Zn$_{3}$WO$_{5}$ (P1) by r2SCAN → D$_{calc}$ 7.14 g/cc, formation energy ΔE$_{cp}$ relative to the most competing phases 69 meV/atom, atomization energy per atom 4.69 eV atom⁻¹